DFT results

PtZn<sub>2</sub>Al [Pmmn] / optB86b-vdW / density of states N(E) averaged over approximately E<sub>F</sub> ± 0.2 eV: 0.287 states/eV per atom
TiNiSi4 [P4/mmm], -0.8% biaxial strain in the (100) plane / WC / density of states N(E) averaged over approximately E<sub>F</sub> ± 0.2 eV: 0.365 states/eV per atom
CsRbAuF<sub>6</sub> [Cm] / r2SCAN (remark: doubtful: the average over energy may be far from the value at the Fermi level itself, and can even change the other way) / density of states N(E) averaged over approximately E<sub>F</sub> ± 0.2 eV: 0.598 states/eV per atom
CaCd<sub>3</sub> [Pm-3m] / LDA / density of states N(E) averaged over approximately E<sub>F</sub> ± 0.2 eV: 0.574 states/eV per atom / average Fermi velocity: 7.888 10⁵ m/s
Nb<sub>5</sub>Hf [C2/m], -1.5% uniaxial strain parallel to [100] / HSE12s+SOC / density of states N(E) averaged over approximately E<sub>F</sub> ± 0.2 eV: 1.143 states/eV per atom / strain energy per atom: 1.414 meV atom⁻¹ / longitudinal stress in uniaxial tension (+) or compression (−): -1.982 GPa
TaNi [P4/mmm] / PBEsol / density of states N(E) averaged over approximately E<sub>F</sub> ± 0.2 eV: 0.937 states/eV per atom / average Fermi velocity: 4.530 10⁵ m/s / Hill-averaged shear modulus G<sub>H</sub>: 58.39 GPa / E<sub>VRH</sub>: 161.2 GPa / elastic tensor component C<sub>11</sub>: 331.3 GPa / elastic tensor component C<sub>12</sub>: 159.7 GPa
SrLaCu<sub>2</sub>P<sub>2</sub> [P-3m1], with the lattice vectors of SrLaPt<sub>2</sub>P<sub>2</sub> / vdW-DF2 / density of states N(E) averaged over approximately E<sub>F</sub> ± 0.2 eV: 0.358 states/eV per atom
TaNb<sub>4</sub>CN<sub>4</sub> [P3m1] / PBEsol / density of states N(E) averaged over approximately E<sub>F</sub> ± 0.2 eV: 0.302 states/eV per atom / Hill-averaged shear modulus G<sub>H</sub>: 207.3 GPa / E<sub>VRH</sub>: 514.5 GPa / elastic tensor component C<sub>11</sub>: 577.7 GPa / elastic tensor component C<sub>12</sub>: 227.4 GPa / elastic tensor component C<sub>13</sub>: 140.0 GPa
Mg<sub>2</sub>PdAg [Fm-3m] / HSE06 / density of states N(E) averaged over approximately E<sub>F</sub> ± 0.2 eV: 0.294 states/eV per atom / average Fermi velocity: 12.44 10⁵ m/s
Rh<sub>2</sub>PdZn<sub>3</sub> [P4/mmm], under biaxial strain of -0.5% in the (100) plane / HSE06 / density of states N(E) averaged over approximately E<sub>F</sub> ± 0.2 eV: 0.289 states/eV per atom / strain energy per atom: 0.457 meV atom⁻¹ / ⟨σ<sub>∥</sub>⟩ (tension positive): -1.128 GPa
ZrTi<sub>2</sub>Si<sub>6</sub> [C222] / HSE06 / density of states N(E) averaged over approximately E<sub>F</sub> ± 0.2 eV: 0.324 states/eV per atom
WGe<sub>2</sub> [I4/mmm] / r2SCAN / density of states N(E) averaged over approximately E<sub>F</sub> ± 0.2 eV: 0.209 states/eV per atom / average Fermi velocity: 4.636 10⁵ m/s